Computed values

r²SCAN+rVV10 gives the band of the bend of H bonded to two Ge (mixed with the bend of GeH bonded to two Ge; the higher in wavenumber of 2 such; one mode per cell) at the reacting site after the step H* + H* → H2(g) (with both atoms from the first of two neighbouring top atoms that aren't dimerised (GeH-H and GeH-H); each site atom also has an outer H) on H/Ge(001)-(2×1) (2.6 nm² cell) (remark: not checked against measurements; this method's intensities are noisy on Si and Ge, and weak ones by twofold or more; the product may have lower forms) an IR intensity per cell with the field normal to the surface of 2.1 km/mol.
PBEsol predicts that the band of the rock of SiH3 bonded to O (2 modes per cell) at the reacting site before the step O-H* + O-SiH3* → (O)2SiH2* + H2 (earlier: SiH3(NiPr2) binds at O-H and loses NiPr2 as HNiPr2) on a-SiO₂ (4.1 OH/nm²) (1.5 nm² cell) (remark: not checked against measurements; one small patch, and a learned potential made the glass; less sure, as it couples to atoms that were held; rough, from few k-points) has an IR band intensity per simulation cell (sum over both field directions parallel to the surface) of 120 km/mol.
PBEsol predicts that the band of the O-H stretch of OH bonded to two Al (the lower in wavenumber of 2 such; 7 modes per cell) on hydroxylated α-Al2O3(0001), with 15.3 bridging OH per nm² (1.4 nm² cell) (remark: not checked against measurements; rough, from few k-points) has an IR band intensity per simulation cell (sum over both field directions parallel to the surface) of 180 km/mol.
PBEsol predicts that the band of the symmetric Si-H stretch of SiH2 bonded to Ge and Si (one mode per cell) at the reacting site before the step SiH2* → SiH* + H* (bridging neighbouring atoms of two dimers in one row (Si and Ge)) on (001)-oriented silicon (2×1 surface, bare apart from the active site) (2.4 nm² cell) (remark: not checked against measurements) has an IR intensity per cell with the field normal to the surface of 27 km/mol.
PBEsol predicts that the band of the Si-N stretch of NH2 bonded to Si (mixed with the motion of the slab's own bonds; one mode per cell) at the reacting site before the step N-H* + SiMe3Cl → N-SiMe3* + HCl on β-Si3N4(0001) with 6.0 NH2 and 6.0 NH per nm² (1.5 nm² cell) (remark: not checked against measurements; rough, from few k-points) has an IR band intensity per simulation cell (sum over both field directions parallel to the surface) of 99 km/mol.
rev-vdW-DF2 predicts that the band of the skeletal bend at Hf bonded to three Cl and two O (mixed with the antisymmetric Hf-O stretch of O bonded to four Hf; antisymmetric Hf-O stretch of O bonded to three Hf; the lower in wavenumber of 2 such; one mode per cell) at the reacting site after the step HfCl4 → HfCl3* + Cl* on clean monoclinic HfO₂(1̄11) surface (1.3 nm² cell) (remark: not checked against measurements; the product may have lower forms; less sure, as it couples to atoms that were held) has an IR intensity per cell with the field normal to the surface of 0.7 km/mol.
r²SCAN+rVV10 predicts that the band of the bend of GeH bonded to two Ge and Si (mixed with the bend of GeH bonded to Ge and two Si; 2 modes per cell) on Si0.5Ge0.5(100), with OH on each dimer's Si and H on its Ge, on alternate sides of the row (1.2 nm² cell) (remark: not checked against measurements; this method's intensities are noisy on Si and Ge, and weak ones by twofold or more; one random arrangement of the alloy) has an IR intensity per cell with the field normal to the surface of 0.0 km/mol.
rev-vdW-DF2 gives the band of the C-H stretch of CH3 bonded to N (the 3rd highest in wavenumber of 3 such; 2 modes per cell) at the reacting site after the step N-H* + Hf(NEtMe)4 → N-Hf(NEtMe)3* + HNEtMe on AlN(10-10), with one NH2 on each top Al and one H on each top N (0.9 nm² cell) (remark: not checked against measurements; the product may have lower forms) an IR intensity per cell with the field normal to the surface of 2.3 km/mol.
PBEsol gives the band of the bend of AsH bonded to Al and C (mixed with the skeletal bend at C bonded to As and three C; the lower in wavenumber of 2 such; one mode per cell) at the reacting site after the step AsH2C(CH3)3(g) → AsHC(CH3)3* + H* (at two bonded surface atoms (bare Al and bare As)) on clean AlAs(110) (1.4 nm² cell) (remark: not checked against measurements; the product may have lower forms; rough, from few k-points) an IR band intensity per simulation cell (sum over both field directions parallel to the surface) of 65 km/mol.
rev-vdW-DF2 gives the band of the bend of CH bonded to C and Si (the lower in wavenumber of 2 such; one mode per cell) at the reacting site after the step C2H2(g) → C2H2* (at the two atoms of one dimer (bare Si and bare Si)) on otherwise H-covered 3C-SiC(001)-2×1 (1.5 nm² cell) (remark: not checked against measurements; the product may have lower forms) an IR intensity per cell with the field normal to the surface of 0.0 km/mol.
PBEsol gives the band of the bend of OH bonded to three La (mixed with the bend of OH bonded to two La; the 5th highest in wavenumber of 6 such; 6 modes per cell) on hydroxylated hexagonal La2O3(0001), with 10.0 OH per nm² (1.2 nm² cell) (remark: not checked against measurements; one of several forms of this termination; rough, from few k-points) an IR band intensity per simulation cell (sum over both field directions parallel to the surface) of 830 km/mol.